Simulation summary

monoclinic hafnium oxide, H_i–N_i, charge -1, spin 1/2, about C1 symmetry, nucleus: Hf with 7 O at 2.05 to 2.36 Å and 1 N at 2.32 Å, 2.32 Å from the atom with the most spin by PBEsol on HSE06 geometries (remark: this charge is never the stable one; the isotropic part lacks core polarization) -> isotropic ¹⁷⁷Hf hyperfine coupling a 37.0 MHz, axial ¹⁷⁷Hf hyperfine coupling b (A∥ = a + 2b) 4.71 MHz